Relaxed structures from a DFT study of these cases:
- the reaction Ga(OH)* + F* + H2O(g) → Ga(OH)2* + HF(g) at a top Ga atom (originally bonded to 5 F) on GaF3(01-12) at its fivefold site
- the reaction Ga(OH)2* + F* → Ga vacancy + GaF(OH)2(g) at a top Ga atom (originally bonded to 5 F) on GaF3(01-12) at its fivefold site
- the reaction Ga* + 3 F* → Ga vacancy + GaF3(g) at a top Ga atom (originally bonded to 5 F) on GaF3(01-12) at its fivefold site
- the reaction Ga* + 3 F* + 2 H2O(g) → Ga vacancy + GaF(OH)2(g) + 2 HF(g) at a top Ga atom (originally bonded to 5 F) on GaF3(01-12) at its fivefold site
- the vacancy left by removing a top Ga atom (originally bonded to 5 F) and 3 F on GaF3(01-12) at its fivefold site
- the etch reaction GaF3(s) + 2 H2O(g) → GaF(OH)2(g) + 2 HF(g) of bulk GaF3 (R-3c)
- a top Ga atom (originally bonded to 5 F) carrying 1 OH (the surface has 1 F fewer) on GaF3(01-12) at its fivefold site
- a top Ga atom (originally bonded to 5 F) carrying 2 OH (the surface has 2 F fewer) on GaF3(01-12) at its fivefold site

They can include metastable forms and reference structures, such as a clean host or a free molecule. Learned potentials proposed many of the starting structures, and made any amorphous part.

A slab (F142Ga48H2O2), relaxed in r2SCAN+rVV10 with the first 56 atoms held:
194
Lattice="14.2072 0 0 0.9766 14.1736 0 0 0 30" pbc="T T F"
F 6.819 0.623 6
F 13.922 0.623 6
F 3.511 4.167 6.001
F 10.614 4.166 6
F 7.306 7.71 6
F 14.411 7.71 6
F 3.999 11.253 6
F 11.103 11.253 6
F 2.131 0.551 7.268
F 9.235 0.551 7.268
F 4.355 1.89 7.332
F 11.459 1.89 7.331
F 5.927 4.095 7.269
F 13.031 4.095 7.268
F 1.047 5.433 7.332
F 8.151 5.433 7.331
F 2.62 7.638 7.269
F 9.723 7.638 7.268
F 4.843 8.977 7.332
F 11.947 8.977 7.331
F 6.415 11.182 7.269
F 13.519 11.181 7.269
F 1.536 12.52 7.332
F 8.639 12.52 7.331
Ga 0.254 0.226 7.605
Ga 7.357 0.226 7.605
Ga 4.05 3.77 7.606
Ga 11.153 3.77 7.605
Ga 0.742 7.313 7.606
Ga 7.846 7.313 7.605
Ga 4.538 10.857 7.606
Ga 11.642 10.857 7.605
Ga 3.792 0.278 8.02
Ga 10.896 0.278 8.02
Ga 0.484 3.821 8.02
Ga 7.588 3.821 8.02
Ga 4.28 7.365 8.02
Ga 11.384 7.365 8.02
Ga 0.973 10.908 8.02
Ga 8.076 10.908 8.02
F 7.137 2.047 8.249
F 14.241 2.047 8.249
F 2.252 3.317 8.225
F 9.355 3.317 8.225
F 3.829 5.591 8.25
F 10.933 5.591 8.249
F 6.048 6.86 8.226
F 13.151 6.86 8.225
F 7.626 9.134 8.249
F 14.729 9.134 8.25
F 2.74 10.403 8.226
F 9.844 10.403 8.225
F 4.318 12.678 8.249
F 11.421 12.678 8.249
F 6.536 13.947 8.225
F 13.639 13.947 8.225
F 4.571 3.446 9.465
F 11.674 3.442 9.461
F 1.258 6.997 9.473
F 8.368 6.992 9.467
F 5.062 10.537 9.467
F 12.165 10.532 9.465
F 1.75 14.075 9.466
F 8.855 14.077 9.466
F 3.419 0.877 9.711
F 10.526 0.874 9.713
F 7.211 4.421 9.709
F 14.309 4.431 9.701
F 3.917 7.968 9.711
F 11.026 7.955 9.719
F 7.707 11.508 9.711
F 14.814 11.503 9.715
F 2.461 4.428 10.845
F 5.769 0.887 10.862
F 12.873 0.88 10.866
F 1.009 2.237 10.859
F 8.115 2.24 10.873
F 9.561 4.423 10.852
F 4.814 5.784 10.875
F 11.919 5.78 10.881
F 6.265 7.974 10.867
F 13.366 7.969 10.877
F 1.508 9.326 10.885
F 8.612 9.328 10.874
F 2.955 11.518 10.863
F 10.059 11.513 10.86
F 5.301 12.876 10.878
F 12.403 12.868 10.88
Ga 0.47 0.463 11.22
Ga 7.573 0.465 11.218
Ga 4.263 4.013 11.217
Ga 11.365 4.007 11.211
Ga 0.962 7.552 11.238
Ga 8.069 7.553 11.223
Ga 4.758 11.098 11.221
Ga 11.862 11.089 11.218
Ga 4.026 0.475 11.481
Ga 11.131 0.467 11.484
Ga 0.714 4.013 11.455
Ga 7.818 4.015 11.477
Ga 4.52 7.56 11.481
Ga 11.628 7.552 11.502
Ga 1.214 11.098 11.489
Ga 8.316 11.1 11.48
F 2.218 0.056 11.832
F 9.321 0.05 11.829
F 3.729 2.304 11.836
F 10.836 2.297 11.84
F 6.008 3.595 11.826
F 13.115 3.582 11.808
F 0.426 5.833 11.839
F 7.531 5.842 11.838
F 2.714 7.128 11.817
F 9.816 7.132 11.83
F 4.226 9.388 11.841
F 11.331 9.384 11.85
F 6.507 10.682 11.827
F 13.61 10.678 11.829
F 0.918 12.929 11.843
F 8.02 12.929 11.839
F 0.104 1.104 12.993
F 7.205 1.099 12.988
F 3.886 4.644 12.991
F 10.982 4.642 12.978
F 0.599 8.184 13.007
F 7.722 8.187 12.995
F 4.398 11.742 12.989
F 11.491 11.721 12.988
F 11.669 0.125 13.242
F 4.559 0.15 13.241
F 1.28 3.638 13.196
F 8.348 3.666 13.231
F 5.071 7.211 13.229
F 1.763 10.763 13.239
F 8.858 10.762 13.234
F 12.164 7.213 13.257
F 13.364 4.542 14.352
F 1.578 5.965 14.41
F 2.971 8.079 14.415
F 13.867 11.682 14.426
F 2.469 1.037 14.474
F 9.581 1.018 14.454
F 11.96 2.423 14.477
F 4.825 2.456 14.492
F 6.261 4.56 14.453
F 8.645 5.966 14.473
F 10.102 8.058 14.495
F 5.343 9.535 14.466
F 6.777 11.654 14.455
F 2.031 13.077 14.498
F 9.143 13.069 14.476
F 12.481 9.514 14.551
Ga 0.671 0.704 14.686
Ga 7.779 0.69 14.678
Ga 11.559 4.212 14.656
Ga 4.454 4.253 14.685
Ga 1.143 7.795 14.723
Ga 8.293 7.771 14.688
Ga 4.976 11.337 14.678
Ga 12.081 11.318 14.671
Ga 0.966 4.236 15.007
Ga 4.278 0.685 15.106
Ga 11.377 0.663 15.102
Ga 8.062 4.213 15.092
Ga 4.76 7.775 15.078
Ga 1.467 11.295 15.109
Ga 8.579 11.3 15.096
Ga 11.933 7.724 15.163
F 6.133 0.249 15.373
F 13.242 0.269 15.395
F 0.517 2.41 15.427
F 7.612 2.363 15.433
F 2.793 3.822 15.4
F 9.914 3.758 15.35
F 4.318 5.917 15.449
F 6.626 7.346 15.361
F 8.132 9.452 15.433
F 3.347 10.925 15.401
F 10.433 10.871 15.364
F 4.824 13.016 15.436
F 11.91 12.991 15.443
F 11.439 5.844 15.486
O 13.757 7.254 15.537
O 1.054 9.476 15.541
H 13.864 6.415 16.038
H 14.839 9.462 16.41
F 0.44 4.944 16.552
F 3.925 1.249 16.714
F 11.019 1.237 16.705
F 7.713 4.774 16.702
F 4.396 8.328 16.689
F 11.449 8.294 16.745
F 1.052 11.898 16.706
F 8.223 11.869 16.701

A slab (F142Ga48H2O2), relaxed in r2SCAN+rVV10 with the first 56 atoms held:
194
Lattice="14.2072 0 0 0.9766 14.1736 0 0 0 30" pbc="T T F"
F 6.819 0.623 6
F 13.922 0.623 6
F 3.511 4.167 6.001
F 10.614 4.166 6
F 7.306 7.71 6
F 14.411 7.71 6
F 3.999 11.253 6
F 11.103 11.253 6
F 2.131 0.551 7.268
F 9.235 0.551 7.268
F 4.355 1.89 7.332
F 11.459 1.89 7.331
F 5.927 4.095 7.269
F 13.031 4.095 7.268
F 1.047 5.433 7.332
F 8.151 5.433 7.331
F 2.62 7.638 7.269
F 9.723 7.638 7.268
F 4.843 8.977 7.332
F 11.947 8.977 7.331
F 6.415 11.182 7.269
F 13.519 11.181 7.269
F 1.536 12.52 7.332
F 8.639 12.52 7.331
Ga 0.254 0.226 7.605
Ga 7.357 0.226 7.605
Ga 4.05 3.77 7.606
Ga 11.153 3.77 7.605
Ga 0.742 7.313 7.606
Ga 7.846 7.313 7.605
Ga 4.538 10.857 7.606
Ga 11.642 10.857 7.605
Ga 3.792 0.278 8.02
Ga 10.896 0.278 8.02
Ga 0.484 3.821 8.02
Ga 7.588 3.821 8.02
Ga 4.28 7.365 8.02
Ga 11.384 7.365 8.02
Ga 0.973 10.908 8.02
Ga 8.076 10.908 8.02
F 7.137 2.047 8.249
F 14.241 2.047 8.249
F 2.252 3.317 8.225
F 9.355 3.317 8.225
F 3.829 5.591 8.25
F 10.933 5.591 8.249
F 6.048 6.86 8.226
F 13.151 6.86 8.225
F 7.626 9.134 8.249
F 14.729 9.134 8.25
F 2.74 10.403 8.226
F 9.844 10.403 8.225
F 4.318 12.678 8.249
F 11.421 12.678 8.249
F 6.536 13.947 8.225
F 13.639 13.947 8.225
F 4.57 3.449 9.468
F 11.677 3.443 9.46
F 1.263 7.002 9.476
F 8.366 6.99 9.468
F 5.058 10.534 9.467
F 12.162 10.534 9.466
F 1.753 14.077 9.462
F 8.853 14.074 9.466
F 3.421 0.875 9.713
F 10.521 0.875 9.711
F 7.214 4.42 9.71
F 14.313 4.438 9.699
F 3.924 7.951 9.722
F 11.03 7.955 9.719
F 7.702 11.505 9.711
F 14.801 11.517 9.705
F 1.015 2.243 10.842
F 9.567 4.422 10.847
F 2.952 11.525 10.85
F 5.767 0.88 10.867
F 12.869 0.889 10.858
F 8.117 2.233 10.869
F 2.47 4.434 10.854
F 4.817 5.783 10.9
F 11.926 5.783 10.878
F 6.262 7.964 10.896
F 13.371 7.979 10.88
F 1.505 9.336 10.878
F 8.608 9.323 10.87
F 10.051 11.51 10.856
F 5.296 12.872 10.884
F 12.398 12.87 10.88
Ga 0.467 0.475 11.212
Ga 7.572 0.46 11.22
Ga 4.269 4.008 11.225
Ga 11.371 4.009 11.21
Ga 8.075 7.545 11.224
Ga 0.965 7.558 11.24
Ga 4.75 11.095 11.221
Ga 11.854 11.091 11.22
Ga 0.719 4.016 11.45
Ga 4.024 0.471 11.485
Ga 11.129 0.47 11.482
Ga 7.826 4.007 11.475
Ga 4.519 7.556 11.507
Ga 11.635 7.553 11.503
Ga 1.204 11.112 11.466
Ga 8.31 11.094 11.48
F 9.321 0.049 11.83
F 2.213 0.062 11.832
F 3.732 2.299 11.843
F 10.837 2.299 11.838
F 6.017 3.583 11.822
F 13.121 3.583 11.804
F 0.425 5.836 11.829
F 7.54 5.833 11.843
F 2.711 7.145 11.848
F 9.825 7.127 11.828
F 4.218 9.388 11.845
F 11.328 9.383 11.849
F 6.5 10.677 11.825
F 13.604 10.684 11.821
F 0.906 12.944 11.825
F 8.018 12.924 11.84
F 0.1 1.129 12.98
F 7.203 1.089 12.991
F 3.904 4.627 13.008
F 10.996 4.648 12.975
F 0.632 8.187 13.014
F 7.734 8.176 12.991
F 4.386 11.728 12.994
F 11.47 11.724 12.988
F 4.549 0.133 13.248
F 11.668 0.125 13.239
F 1.287 3.618 13.182
F 8.375 3.646 13.221
F 1.758 10.814 13.213
F 8.849 10.754 13.234
F 4.981 7.209 13.285
F 12.197 7.222 13.254
F 1.611 5.948 14.322
F 6.289 4.538 14.413
F 13.385 4.542 14.354
F 6.762 11.647 14.445
F 13.83 11.743 14.372
F 2.038 13.117 14.439
F 9.58 1.006 14.455
F 2.476 1.054 14.477
F 4.85 2.428 14.511
F 11.969 2.426 14.455
F 8.715 5.944 14.454
F 10.135 8.071 14.46
F 5.328 9.52 14.497
F 12.474 9.537 14.539
F 9.136 13.055 14.487
Ga 0.674 0.743 14.674
Ga 7.777 0.677 14.681
Ga 4.489 4.223 14.694
Ga 11.578 4.218 14.653
Ga 8.342 7.75 14.671
Ga 1.168 7.766 14.73
Ga 4.963 11.308 14.681
Ga 12.052 11.329 14.677
O 2.955 8.168 14.94
Ga 0.996 4.252 14.985
Ga 1.393 11.388 15.048
Ga 4.276 0.657 15.112
Ga 11.381 0.671 15.095
Ga 8.088 4.205 15.075
Ga 8.556 11.281 15.098
Ga 4.82 7.704 15.191
Ga 11.965 7.742 15.158
F 6.687 7.254 15.301
F 0.897 9.585 15.341
F 6.129 0.227 15.376
F 13.251 0.279 15.38
F 0.522 2.435 15.43
F 7.621 2.354 15.427
F 2.813 3.809 15.384
F 9.937 3.754 15.354
H 2.963 9.022 15.404
F 8.133 9.425 15.42
F 3.279 10.88 15.37
F 10.414 10.871 15.375
F 4.789 12.979 15.439
F 4.387 5.852 15.537
F 11.474 5.854 15.475
O 13.794 7.282 15.535
F 11.902 13 15.455
H 13.906 6.461 16.067
F 0.51 4.994 16.527
F 3.917 1.21 16.721
F 11.043 1.261 16.695
F 7.713 4.768 16.677
F 11.43 8.275 16.731
F 8.185 11.843 16.701
F 1.079 11.972 16.658
F 4.799 8.361 16.817

A slab (F142Ga48H2O2), relaxed in r2SCAN+rVV10 with the first 56 atoms held:
194
Lattice="14.2072 0 0 0.9766 14.1736 0 0 0 30" pbc="T T F"
F 6.819 0.623 6
F 13.922 0.623 6
F 3.511 4.167 6.001
F 10.614 4.166 6
F 7.306 7.71 6
F 14.411 7.71 6
F 3.999 11.253 6
F 11.103 11.253 6
F 2.131 0.551 7.268
F 9.235 0.551 7.268
F 4.355 1.89 7.332
F 11.459 1.89 7.331
F 5.927 4.095 7.269
F 13.031 4.095 7.268
F 1.047 5.433 7.332
F 8.151 5.433 7.331
F 2.62 7.638 7.269
F 9.723 7.638 7.268
F 4.843 8.977 7.332
F 11.947 8.977 7.331
F 6.415 11.182 7.269
F 13.519 11.181 7.269
F 1.536 12.52 7.332
F 8.639 12.52 7.331
Ga 0.254 0.226 7.605
Ga 7.357 0.226 7.605
Ga 4.05 3.77 7.606
Ga 11.153 3.77 7.605
Ga 0.742 7.313 7.606
Ga 7.846 7.313 7.605
Ga 4.538 10.857 7.606
Ga 11.642 10.857 7.605
Ga 3.792 0.278 8.02
Ga 10.896 0.278 8.02
Ga 0.484 3.821 8.02
Ga 7.588 3.821 8.02
Ga 4.28 7.365 8.02
Ga 11.384 7.365 8.02
Ga 0.973 10.908 8.02
Ga 8.076 10.908 8.02
F 7.137 2.047 8.249
F 14.241 2.047 8.249
F 2.252 3.317 8.225
F 9.355 3.317 8.225
F 3.829 5.591 8.25
F 10.933 5.591 8.249
F 6.048 6.86 8.226
F 13.151 6.86 8.225
F 7.626 9.134 8.249
F 14.729 9.134 8.25
F 2.74 10.403 8.226
F 9.844 10.403 8.225
F 4.318 12.678 8.249
F 11.421 12.678 8.249
F 6.536 13.947 8.225
F 13.639 13.947 8.225
F 4.573 3.449 9.466
F 11.672 3.436 9.46
F 1.253 7.011 9.484
F 8.359 6.991 9.47
F 5.07 10.537 9.465
F 12.169 10.53 9.469
F 1.755 14.08 9.464
F 8.856 14.074 9.466
F 3.424 0.876 9.713
F 10.527 0.865 9.716
F 7.214 4.418 9.711
F 14.307 4.43 9.698
F 3.92 7.963 9.714
F 10.998 7.954 9.713
F 7.714 11.504 9.714
F 14.803 11.53 9.704
F 2.467 4.431 10.847
F 13.336 7.976 10.83
F 1.524 9.364 10.815
F 2.978 11.552 10.84
F 5.776 0.887 10.867
F 12.874 0.884 10.863
F 1.015 2.245 10.852
F 8.121 2.235 10.874
F 9.564 4.418 10.853
F 4.814 5.788 10.89
F 11.914 5.77 10.87
F 6.258 7.974 10.885
F 8.615 9.322 10.878
F 10.065 11.508 10.867
F 5.317 12.879 10.881
F 12.417 12.858 10.886
Ga 0.475 0.475 11.216
Ga 7.579 0.46 11.22
Ga 4.266 4.014 11.221
Ga 11.367 3.997 11.211
Ga 8.063 7.548 11.226
Ga 0.951 7.584 11.249
Ga 4.771 11.102 11.219
Ga 11.867 11.084 11.22
Ga 4.032 0.476 11.484
Ga 11.137 0.462 11.486
Ga 0.717 4.022 11.453
Ga 7.821 4.009 11.478
Ga 11.616 7.536 11.485
Ga 4.51 7.564 11.493
Ga 1.245 11.119 11.454
Ga 8.321 11.095 11.483
F 9.329 0.04 11.829
F 2.221 0.061 11.833
F 3.734 2.304 11.839
F 10.836 2.29 11.844
F 6.012 3.589 11.826
F 13.117 3.578 11.805
F 0.425 5.833 11.82
F 7.531 5.836 11.842
F 2.709 7.149 11.838
F 9.812 7.123 11.83
F 4.22 9.399 11.838
F 6.514 10.677 11.832
F 13.631 10.653 11.832
F 0.915 12.939 11.828
F 8.026 12.923 11.841
F 11.346 9.376 11.852
F 0.108 1.115 12.988
F 7.216 1.09 12.991
F 3.895 4.639 12.999
F 10.989 4.64 12.977
F 7.725 8.18 12.999
O 0.569 8.251 12.987
H 14.071 8.912 13.001
F 4.412 11.738 12.99
F 11.514 11.707 12.995
F 4.562 0.147 13.245
F 11.677 0.116 13.242
F 1.28 3.629 13.191
F 8.358 3.658 13.23
F 12.171 7.212 13.245
F 1.778 10.812 13.212
F 8.865 10.755 13.238
F 5.033 7.224 13.256
F 13.369 4.542 14.352
F 6.273 4.555 14.443
F 1.577 5.953 14.367
F 13.879 11.663 14.419
F 9.591 1.004 14.459
F 2.481 1.053 14.482
F 4.84 2.449 14.503
F 11.968 2.419 14.467
F 8.671 5.955 14.474
F 10.121 8.054 14.467
F 5.34 9.522 14.476
F 12.511 9.501 14.497
F 6.78 11.636 14.476
F 2.051 13.099 14.459
F 9.156 13.054 14.472
F 2.957 8.07 14.572
Ga 0.683 0.721 14.681
Ga 7.789 0.676 14.681
Ga 4.468 4.246 14.692
Ga 11.568 4.208 14.655
Ga 1.128 7.78 14.679
Ga 8.318 7.761 14.685
Ga 4.975 11.321 14.682
Ga 12.093 11.309 14.688
Ga 0.975 4.242 15.001
Ga 4.287 0.675 15.11
Ga 11.39 0.66 15.101
Ga 8.072 4.204 15.09
Ga 4.786 7.76 15.125
Ga 1.48 11.335 15.092
Ga 8.59 11.287 15.101
Ga 11.948 7.715 15.169
F 6.141 0.23 15.37
F 13.256 0.265 15.384
F 0.519 2.419 15.429
F 7.623 2.351 15.43
F 2.801 3.822 15.395
F 9.926 3.753 15.353
F 6.655 7.323 15.351
F 8.151 9.44 15.435
F 1.013 9.523 15.408
F 10.452 10.847 15.364
F 3.329 10.893 15.38
F 4.814 13.001 15.432
F 11.929 12.984 15.448
F 11.455 5.845 15.485
F 4.343 5.902 15.477
O 13.778 7.285 15.561
H 13.901 6.465 16.09
F 0.466 4.963 16.544
F 3.941 1.232 16.721
F 11.04 1.238 16.704
F 7.716 4.76 16.698
F 4.51 8.329 16.744
F 11.414 8.311 16.72
F 1.103 11.949 16.678
F 8.261 11.87 16.705

A slab (F142Ga48H2O2), relaxed in r2SCAN+rVV10 with the first 56 atoms held:
194
Lattice="14.2072 0 0 0.9766 14.1736 0 0 0 30" pbc="T T F"
F 6.819 0.623 6
F 13.922 0.623 6
F 3.511 4.167 6.001
F 10.614 4.166 6
F 7.306 7.71 6
F 14.411 7.71 6
F 3.999 11.253 6
F 11.103 11.253 6
F 2.131 0.551 7.268
F 9.235 0.551 7.268
F 4.355 1.89 7.332
F 11.459 1.89 7.331
F 5.927 4.095 7.269
F 13.031 4.095 7.268
F 1.047 5.433 7.332
F 8.151 5.433 7.331
F 2.62 7.638 7.269
F 9.723 7.638 7.268
F 4.843 8.977 7.332
F 11.947 8.977 7.331
F 6.415 11.182 7.269
F 13.519 11.181 7.269
F 1.536 12.52 7.332
F 8.639 12.52 7.331
Ga 0.254 0.226 7.605
Ga 7.357 0.226 7.605
Ga 4.05 3.77 7.606
Ga 11.153 3.77 7.605
Ga 0.742 7.313 7.606
Ga 7.846 7.313 7.605
Ga 4.538 10.857 7.606
Ga 11.642 10.857 7.605
Ga 3.792 0.278 8.02
Ga 10.896 0.278 8.02
Ga 0.484 3.821 8.02
Ga 7.588 3.821 8.02
Ga 4.28 7.365 8.02
Ga 11.384 7.365 8.02
Ga 0.973 10.908 8.02
Ga 8.076 10.908 8.02
F 7.137 2.047 8.249
F 14.241 2.047 8.249
F 2.252 3.317 8.225
F 9.355 3.317 8.225
F 3.829 5.591 8.25
F 10.933 5.591 8.249
F 6.048 6.86 8.226
F 13.151 6.86 8.225
F 7.626 9.134 8.249
F 14.729 9.134 8.25
F 2.74 10.403 8.226
F 9.844 10.403 8.225
F 4.318 12.678 8.249
F 11.421 12.678 8.249
F 6.536 13.947 8.225
F 13.639 13.947 8.225
F 4.585 3.425 9.45
F 11.674 3.448 9.467
F 1.221 7.024 9.496
F 8.37 6.995 9.476
F 5.067 10.54 9.461
F 12.157 10.538 9.471
F 1.751 14.076 9.462
F 8.854 14.072 9.466
F 3.418 0.867 9.715
F 10.521 0.876 9.713
F 7.227 4.417 9.714
F 14.305 4.43 9.699
F 11.031 7.95 9.726
F 3.92 7.991 9.693
F 7.704 11.503 9.713
F 14.809 11.501 9.713
F 1.015 2.237 10.841
F 2.474 4.407 10.824
F 4.844 5.763 10.834
F 5.764 0.871 10.867
F 12.866 0.895 10.858
F 8.121 2.233 10.873
F 9.574 4.427 10.866
F 11.921 5.789 10.9
F 6.271 7.955 10.862
F 13.361 7.983 10.931
F 1.512 9.327 10.935
F 8.606 9.321 10.894
F 2.956 11.516 10.863
F 10.047 11.513 10.863
F 5.29 12.862 10.901
F 12.394 12.875 10.888
Ga 0.463 0.473 11.212
Ga 7.572 0.46 11.216
Ga 4.276 4.001 11.192
Ga 11.379 4.012 11.221
Ga 8.069 7.543 11.241
Ga 4.753 11.084 11.217
Ga 11.852 11.094 11.226
Ga 0.957 7.551 11.303
Ga 0.724 4.011 11.444
Ga 4.514 7.535 11.44
Ga 4.019 0.466 11.485
Ga 11.128 0.476 11.484
Ga 7.833 4.005 11.486
Ga 11.623 7.562 11.52
Ga 1.202 11.109 11.483
Ga 8.309 11.095 11.482
F 2.73 7.033 11.719
F 2.208 0.061 11.838
F 9.32 0.052 11.832
F 3.74 2.296 11.835
F 10.837 2.304 11.847
F 6.02 3.577 11.814
F 13.124 3.576 11.815
F 0.413 5.81 11.843
F 4.268 9.366 11.818
F 6.503 10.679 11.829
F 13.597 10.689 11.831
F 0.897 12.949 11.82
F 8.018 12.925 11.844
F 7.538 5.83 11.851
F 9.813 7.139 11.855
F 11.311 9.393 11.856
F 0.098 1.144 12.981
F 7.198 1.096 12.986
F 3.913 4.638 12.964
F 11.013 4.657 12.996
F 7.694 8.177 13.024
F 4.378 11.662 13.021
F 11.454 11.732 12.994
F 0.644 8.1 13.079
F 4.533 0.094 13.244
F 11.675 0.144 13.245
F 1.312 3.631 13.179
F 8.391 3.651 13.234
F 5.09 7.164 13.187
F 8.822 10.748 13.249
F 1.753 10.873 13.231
F 12.127 7.236 13.295
F 3.027 8.363 13.873
F 1.749 5.965 14.337
F 9.578 1.006 14.435
F 4.877 2.388 14.408
F 6.299 4.486 14.39
F 13.426 4.563 14.384
F 13.812 11.733 14.386
F 2.481 1.065 14.486
F 11.961 2.456 14.49
F 8.513 5.973 14.523
F 12.446 9.548 14.534
F 6.694 11.56 14.454
F 9.121 13.045 14.46
F 2.013 13.156 14.473
Ga 4.507 4.172 14.626
Ga 7.779 0.668 14.667
Ga 0.666 0.781 14.679
Ga 11.606 4.251 14.672
Ga 8.197 7.774 14.745
F 10.03 8 14.66
Ga 4.891 11.343 14.738
Ga 12.032 11.336 14.684
Ga 1.422 7.825 14.831
Ga 4.49 7.71 14.936
F 5.173 9.505 14.92
Ga 1.048 4.296 14.97
Ga 4.284 0.674 15.098
Ga 11.373 0.682 15.099
Ga 8.073 4.18 15.103
Ga 8.53 11.29 15.095
Ga 1.383 11.408 15.078
Ga 12.056 7.747 15.181
F 1.01 9.59 15.341
F 6.133 0.213 15.358
F 13.241 0.329 15.399
F 7.636 2.329 15.447
F 0.545 2.473 15.429
F 2.864 3.775 15.366
F 9.936 3.83 15.368
F 4.433 5.829 15.43
F 6.429 7.436 15.386
F 10.386 10.884 15.388
F 11.547 5.864 15.53
O 13.921 7.316 15.496
F 8.056 9.459 15.479
F 3.238 11.009 15.456
F 4.807 13.025 15.485
F 11.886 13.011 15.455
H 14.006 6.537 16.079
O 2.972 7.78 16.127
F 0.663 5.016 16.549
F 3.987 1.309 16.694
F 10.993 1.258 16.697
F 7.633 4.705 16.708
F 8.138 11.897 16.68
F 0.977 11.995 16.671
H 2.957 7.14 16.848
F 11.596 8.284 16.776
